am-InGaZnO4, H atom (neighbours In at 1.92 Å (which has 5 O), In at 1.98 Å (5 O); nearest O at 2.56 and 2.62 Å) at an O vacancy holding one H (charge +1; as H on metal; the missing O was bonded to 3 In and 1 Ga; nearest metals In at 2.2 Å, Ga at 2.3 Å, In at 2.3 Å, In at 2.7 Å and Ga at 3.6 Å) | r²SCAN (remark: such values missed their lab check, which had only other elements; a learned potential made the glass) | C_Q (e²qQ/h) of ²H 0.053 MHz | quadrupolar asymmetry 0.23